DFT results

According to r2SCAN ΔSCF on r2SCAN+rVV10 geometries, a surface Ru atom (bonded to 9 Ru, and to C and Co of the adsorbate; level with the adsorbate-free surface's top heavy atom; one of 2 alike) beside reacted CoCp(CO)2 (split into C6H5CoO (on Ru) and CO (on Ru)) on clean Ru(0001) surface (coverage 0.99 per nm²) (remark: its lab check passed, but had no case like this; other products may be lower) has a core-level Ru 3d5/2 binding energy (from the Fermi level, calibrated to one measured line) of 279.69 eV, a core-level Ru 3d5/2 binding-energy shift (relative to the substrate's own line) of -0.30 eV, an initial-state part of the Ru 3d5/2 shift (relative to the substrate's own line) of -0.27 eV and a final-state (screening) part of the Ru 3d5/2 shift (relative to the substrate's own line) of -0.03 eV. According to r2SCAN ΔSCF on r2SCAN+rVV10 geometries, a surface Ru atom (bonded to 6 Al and 4 Ru, and to O of the adsorbate; 0.1 Å above the adsorbate-free surface's top heavy atom) beside intact adsorbed SiMe3(OMe) on bare (110) face of RuAl (coverage 1.00 per nm²) (remark: its lab check passed, but had no case like this; its calibration, in a metal, may not carry over; at best metastable, as a reacted form is lower) has a core-level Ru 3d5/2 binding energy (from the Fermi level, calibrated to one measured line) of 278.75 eV.